Calculated properties

r2SCAN run on manganese antimonide (MnSb) (space group No. 51), recoil-free γ-ray resonance absorption by antimony-121 finished: mean isomer shift against InSb = -0.95 mm/s
r2SCAN+U run on TlLa2NiO6 (space group No. 14) finished: hole mass (at 20° from the normal to the ab plane) = 0.61 m_e, hole mass (at 20° from a) = 2.2 m_e, hole mass (along b) = 2.2 m_e
r2SCAN run on Ti5Sn3Se (space group No. 193) finished: plasma frequency = 2.16 eV, rms Fermi velocity = 2.38 ×10⁵ m/s, resistivity times mean free path = 27.2 ×10⁻¹⁶ Ω m², lowest plasma frequency = 1.91 eV, highest plasma frequency = 2.60 eV, resistivity times mean free path along best axis = 19.4 ×10⁻¹⁶ Ω m²
r2SCAN shifted to the HSE06 gap run on TlBa2ReO6 (space group R-3) finished: calculated onset above band gap = 0.00 eV, onset of direct absorption at 10 per μm = 2.61 eV, direct absorption at 589 nm = 0.00 per μm, efficiency of an ideal solar cell 0.5 μm thick by direct absorption = 16.5 %
r2SCAN+rVV10 run on CoTaS4 (space group Pmn21) finished: elastic constant (C44) = 5.3 GPa, elastic constant (C55) = 13.8 GPa, elastic constant (C66) = 54.2 GPa
r2SCAN+rVV10 run on Ca3PtSn3Bi2 (space group No. 189) finished: mean Bader charge (Ca) = 1.39 e, mean Bader charge (Pt) = -1.44 e, mean Bader charge (Sn) = -0.13 e, mean Bader charge (Bi) = -1.18 e
r2SCAN run on Sr2(PO4)I (space group No. 14) finished: nearest neighbours (P–O) = 1.53 Å, nearest neighbours (Sr–O) = 2.47 Å, nearest neighbours (Sr–I) = 3.43 Å
r2SCAN run on ScMg2Al (space group No. 63) finished: quadrupole coupling size (Mg) = 3.89 MHz, highest NQR line (Mg) = 1.12 MHz, field gradient Vzz (Al) = 1.51 ×10²¹ V/m², field gradient's asymmetry (Al) = 0.33, quadrupole coupling size (Al) = 5.34 MHz, highest NQR line (Al) = 1.57 MHz